We ran r2SCAN+rVV10 on amorphous B49H35C16 at 1.580 g/cm³ (remark: a learned potential made the glass) and found that its Young's modulus of elasticity is 96.1 GPa, its average CN is 5.21, its average bond distance is 1.732 Å, its formation energy E_f is 0.0698 eV/atom and its hydrostatic pressure P is 1.1 GPa.

When amorphous Si-Al-Ti-Zr-O (cation ratio Si:Al:Ti:Zr = 50:23:22:5) is calculated with r2SCAN+rVV10 (remark: a learned potential made the glass), the dens. is 2.798 g cm⁻³, the Young's modulus of elasticity is 76.0 GPa, the mean cation coordination number is 4.33, the average bond distance is 1.752 Å and the formation energy E_f is -3.09 eV/atom.

When amorphous Ge32Sn14S54 is calculated with r²SCAN (remark: a learned potential made the glass), the DC dielectric constant is 21.8.

We ran r2SCAN with HSE06's shift on amorphous Bi-Al-W-Te-O (cation ratio Bi:Al:W:Te = 39:21:10:30) (remark: a learned potential made the glass) and found that its theoretical optical gap E_opt from Tauc extrapolation is 3.64 eV and its n (λ = 633 nm) is 2.138.

We ran r2SCAN+rVV10 on amorphous germanium-tellurium-selenium-sulfur (37 at.% Ge, 29 at.% Te, 28 at.% Se and 6 at.% S) (remark: a learned potential made the glass) and found that its dens. is 4.718 g cm⁻³, its Young's modulus of elasticity is 20.0 GPa, its average CN is 2.76, its average bond distance is 2.500 Å and its formation energy E_f is -0.0838 eV/atom.

When amorphous Si0.66B0.34O0.93N0.6 is calculated with r²SCAN (remark: a learned potential made the glass), the DC dielectric constant is 4.92.

We ran r²SCAN on amorphous Ta-Al-Zr-Si-O (cation ratio Ta:Al:Zr:Si = 59:18:18:5) (remark: a learned potential made the glass) and found that its DC dielectric constant is 15.8.

We ran r²SCAN on amorphous Zn-Hf-W-O (cation ratio Zn:Hf:W = 66:25:9) (remark: a learned potential made the glass) and found that its DC dielectric constant is 15.4.

When amorphous Si21.8Ca20.1O47.1N11 is calculated with r²SCAN (remark: a learned potential made the glass), the DC dielectric constant is 9.43.

When amorphous arsenic-antimony-tellurium-selenium (10 at.% As, 20 at.% Sb, 17 at.% Te and 53 at.% Se) is calculated with r2SCAN+rVV10 (remark: a learned potential made the glass), the dens. is 5.112 g cm⁻³, the Young's modulus of elasticity is 18.8 GPa, the average bond distance is 2.606 Å and the formation energy E_f is -0.0716 eV/atom.

We ran r²SCAN on amorphous La-doped SiO2 (12 cation % La) (remark: a learned potential made the glass) and found that its DC dielectric constant is 6.30.

When amorphous Si-Ge-Al-P-O (cation ratio Si:Ge:Al:P = 34:29:28:9) is calculated with r²SCAN (remark: a learned potential made the glass), the DC dielectric constant is 5.06.

We ran r2SCAN with HSE06's shift on amorphous Si28.5Ba13.2B2.2O21.3N34.8 (remark: a learned potential made the glass) and found that its theoretical optical gap E_opt from Tauc extrapolation is 4.11 eV and its n (λ = 633 nm) is 1.899.

When amorphous silicon (mass density 2.075 g cm⁻³) is calculated with r2SCAN+rVV10 (remark: a learned potential made the glass), the Young's modulus of elasticity is 102 GPa, the average CN is 3.94, the average bond distance is 2.394 Å, the formation energy E_f is 0.293 eV/atom and the hydrostatic pressure P is -3.9 GPa.

When amorphous Si0.326C0.674:H (5 at.% H, mass density 2.364 g cm⁻³) is calculated with r2SCAN+rVV10 (remark: a learned potential made the glass), the Young's modulus of elasticity is 204 GPa, the average bond distance is 1.784 Å, the formation energy E_f is 0.455 eV/atom and the hydrostatic pressure P is -3.7 GPa.

We ran r2SCAN with HSE06's shift on amorphous germanium-tellurium-selenium (20 at.% Ge, 36 at.% Te and 44 at.% Se) (remark: a learned potential made the glass) and found that its n (λ = 1550 nm) is 3.138.